Simulation summary

a mean-field microkinetic model on optB88-vdW//rev-vdW-DF2 (worse than guessing on published processes) predicts that the thermal ALD process for NiSi with Ni(PF₃)₄ as the first precursor and Si₃H₈ as the second reactant on Ni- and Si-co-terminated NiSi(111) (doses: 10 Pa for 2 s then 100 Pa for 10 s, with 5 s purges) (remark: this model missed its lab check; no growth of NiSi; that may be false, as this functional puts deposition too far uphill) has a net per-cycle Ni growth at 400 °C of 0.00 atoms/nm² and a net per-cycle Si growth at 400 °C of 0.0050 atoms/nm².
a mean-field microkinetic model on optB88-vdW//rev-vdW-DF2 (worse than guessing on published processes) gives thermal ALD of Ni2Si on Ni-terminated δ-Ni2Si(100) (axes b < a < c) from NiCl2, then Si2Cl6, then H2 (doses: 10 Pa for 2 s then 100 Pa for 10 s then 100 Pa for 10 s, with 5 s purges) (remark: this model missed its lab check; growth from the precursor alone may be false; self-limited growth, off the film's composition) a net per-cycle Ni growth at 100 °C of 0.98 atoms/nm² and a net per-cycle Si growth at 100 °C of 0.031 atoms/nm².